We ran r²SCAN on ScZn2Ga3 (space group P4mm) and found that its crystallographic density D$_x$ is 6.57 g/cc, its E$_{hull}$ (compound itself excluded from the hull) is 38 meV atom⁻¹, its atomisation energy per atom is 2.89 eV/atom and its density of states at the Fermi level is 0.24 per eV per atom.
We ran r²SCAN on Mg1 Pd1 Zn1 (space group Pnma, No. 62) and found that its crystallographic density D$_x$ is 6.86 g/cc, its E$_{hull}$ (compound itself excluded from the hull) is 48 meV atom⁻¹, its atomisation energy per atom is 2.93 eV/atom and its density of states at the Fermi level is 0.32 per eV per atom.
When Li1 Pb2 Rb1 Te3 (space group P$\bar{6}$m2, No. 187) is calculated with r2SCAN+rVV10, the crystallographic density D$_x$ is 6.11 g/cc, the E$_{hull}$ (compound itself excluded from the hull) is 26 meV atom⁻¹ and the atomisation energy per atom is 3.10 eV/atom.
We ran r²SCAN on Ge1 Li4 Zn3 (space group P$\bar{4}$m2, No. 115) and found that its crystallographic density D$_x$ is 4.37 g/cc, its E$_{hull}$ (compound itself excluded from the hull) is 5 meV atom⁻¹, its atomisation energy per atom is 2.12 eV/atom and its density of states at the Fermi level is 0.20 per eV per atom.
When Hf3 Te2 (space group I4/mmm, No. 139) is calculated with r2SCAN+rVV10, the crystallographic density D$_x$ is 10.60 g/cc, the E$_{hull}$ (compound itself excluded from the hull) is -30 meV atom⁻¹, the atomisation energy per atom is 5.72 eV/atom and the density of states at the Fermi level is 0.38 per eV per atom.
We ran r²SCAN on Th2GeWN6 (space group R3) and found that its crystallographic density D$_x$ is 10.90 g/cc and its atomisation energy per atom is 6.31 eV/atom.
When Br1 Rh1 Te1 (space group P4$_2$/mmc, No. 131) is calculated with r²SCAN, the crystallographic density D$_x$ is 6.41 g/cc, the E$_{hull}$ (compound itself excluded from the hull) is 59 meV atom⁻¹, the atomisation energy per atom is 3.51 eV/atom and the density of states at the Fermi level is 0.15 per eV per atom.
When Br1 Mo1 Te4 (space group P$\bar{1}$, No. 2) is calculated with rev-vdW-DF2, the crystallographic density D$_x$ is 6.28 g/cc and the E$_{hull}$ (compound itself excluded from the hull) is -5 meV atom⁻¹.
We ran r2SCAN+rVV10 on Ca1 Na1 Sb1 (space group P4/nmm, No. 129) and found that its crystallographic density D$_x$ is 3.54 g/cc and its atomisation energy per atom is 2.99 eV/atom.
We ran r²SCAN on Nb1 O5 V1 (space group Pna2$_1$, No. 33) and found that its crystallographic density D$_x$ is 3.24 g/cc, its E$_{hull}$ (compound itself excluded from the hull) is -36 meV atom⁻¹ and its atomisation energy per atom is 6.33 eV/atom.
We ran r²SCAN on Co1 P1 Sc1 (space group Pnma, No. 62) and found that its crystallographic density D$_x$ is 5.46 g/cc, its E$_{hull}$ (compound itself excluded from the hull) is -21 meV atom⁻¹, its atomisation energy per atom is 5.20 eV/atom and its density of states at the Fermi level is 0.30 per eV per atom.
When Cu1 Ti3 (space group P4/mmm, No. 123) is calculated with r²SCAN, the crystallographic density D$_x$ is 5.37 g/cc, the E$_{hull}$ (compound itself excluded from the hull) is 102 meV atom⁻¹, the atomisation energy per atom is 4.47 eV/atom and the density of states at the Fermi level is 0.60 per eV per atom.
We ran r²SCAN on Hf1 N2 Ta1 (space group P6$_3$/mmc, No. 194) and found that its crystallographic density D$_x$ is 14.56 g/cc, its atomisation energy per atom is 7.44 eV/atom and its density of states at the Fermi level is 0.446 per eV per atom.
When B2 O6 Zn3 (space group P$\bar{1}$, No. 2) is calculated with r²SCAN, the crystallographic density D$_x$ is 4.10 g/cc and the atomisation energy per atom is 5.13 eV/atom.
We ran r2SCAN+U on NaCoO2 (space group P63/mmc) and found that its crystallographic density D$_x$ is 5.07 g/cc and its E$_{hull}$ (compound itself excluded from the hull) is 7 meV atom⁻¹.
We ran r²SCAN on Al1 O4 Pm1 Sr1 (space group I4mm, No. 107) and found that its crystallographic density D$_x$ is 6.29 g/cc and its E$_{hull}$ (compound itself excluded from the hull) is -17 meV atom⁻¹.
We ran r²SCAN on Be2 F8 Li1 Na3 (space group P2$_1$/c, No. 14) and found that its crystallographic density D$_x$ is 2.77 g/cc, its E$_{hull}$ (compound itself excluded from the hull) is 6 meV atom⁻¹ and its atomisation energy per atom is 4.66 eV/atom.
We ran r²SCAN on Al1 F4 Na1 (space group C2/m, No. 12) and found that its crystallographic density D$_x$ is 2.53 g/cc and its atomisation energy per atom is 4.94 eV/atom.
When Ag1 Cl6 Cs2 Rh1 (space group Fm$\bar{3}$m, No. 225) is calculated with r2SCAN+rVV10, the crystallographic density D$_x$ is 4.45 g/cc, the E$_{hull}$ (compound itself excluded from the hull) is -14 meV atom⁻¹ and the atomisation energy per atom is 3.36 eV/atom.
We ran r²SCAN on La2 Th2 Yb1 (space group R$\bar{3}$m, No. 166) and found that its crystallographic density D$_x$ is 8.70 g/cc, its atomisation energy per atom is 4.30 eV/atom and its density of states at the Fermi level is 1.559 per eV per atom.
We ran r2SCAN+rVV10 on Be2 Cl6 Mg1 (space group C2, No. 5) and found that its crystallographic density D$_x$ is 2.24 g/cc, its E$_{hull}$ (compound itself excluded from the hull) is 41 meV atom⁻¹ and its atomisation energy per atom is 3.78 eV/atom.
When CsCl-type RbF is calculated with r2SCAN+rVV10, the crystallographic density D$_x$ is 4.64 g/cc and the atomisation energy per atom is 3.74 eV/atom. Measurements on RbF (Fm-3m) find a cohesive energy of 3.55 eV per atom. Measurements on RbF (NaCl structure, Fm-3m) find a density of 3.8665 g/cm³.
We ran r²SCAN on Al2 Pd5 Y1 (space group I4/mmm, No. 139) and found that its crystallographic density D$_x$ is 8.92 g/cc, its E$_{hull}$ (compound itself excluded from the hull) is -36 meV atom⁻¹, its atomisation energy per atom is 4.93 eV/atom and its density of states at the Fermi level is 0.24 per eV per atom.
When O5 Ti3 (space group C2/m, No. 12) is calculated with r²SCAN, the crystallographic density D$_x$ is 4.29 g/cc and the density of states at the Fermi level is 0.39 per eV per atom. When O5 Ti3 (C2/m) is measured, the density is 4.24 g/cm³ (298 K).